water impurity in amorphous InGaZnO$_4$ (one extra H2O, in molecular form or as two OH groups), at a site beside a void where it rests at charge 0 as two hydroxyls, with O bonded to Zn at 2.03 Å, Zn at 2.20 Å, In at 2.29 Å, and O bonded to In at 2.18 Å, In at 2.19 Å by HSE06 (relaxed in HSE06) (remark: a learned potential made the glass; not checked against measurements, and a related check on crystals missed; one site in one model) => energy difference ΔE (two hydroxyls minus intact molecule) -0.37 eV